Formula; System; Functional; Remark; Decadic logarithm of the uptake rate ratio r(W(110))/r(Si3N4) at 250 °C; Decadic logarithm of the uptake rate ratio r(W(110))/r(Si3N4) at 400 °C; Decadic logarithm of the uptake rate ratio r(W(110))/r(Si3N4) at 550 °C
clean W(110) vs. a-Si3N4 bearing 4.3 NH2/nm² and 4.3 NH/nm²; "initial uptake of MoCl5 after the inhibitor 1,3-diisopropylimidazol-2-ylidene (100 Pa; a full layer wherever it stays), precursor partial pressure 10 Pa"; transition-state theory on optB88-vdW//r²SCAN+rVV10 (no better than guessing on published processes); "r2SCAN+rVV10 missed its lab check on sticking probabilities; first steps on ideal surfaces, not a film's selectivity; one patch of a glass that a learned potential made; the slab has a lower form; this approach missed its lab check on selectivity; uptake on Si3N4 may be too high; uptake on W(110) may be too high"; 0.0; 0.0; 0.4